Calculated properties

crystal	system	method	remark	saddle-point energy (isolated molecule + pristine glass taken as zero) [eV]	activation barrier ΔE‡ referenced to the molecule's most stable precursor state at the bond [eV]
vitreous GeSe₂	reaction Se-Se + HF → Se-F + H-Se of one molecule with one Se-Se bond, at one 2.31 Å bond picked as typical, with the attacked Se bonded to 1 Se and 1 Ge, and the leaving Se to 1 Se and 1 Ge at an angle of 100° to the bond	r²SCAN+rVV10	barely checked against measurements; a learned potential made the glass; probably about 0.2 eV too low, to judge by coupled cluster on molecules; the attacked bond doesn't fully break	1.78	2.19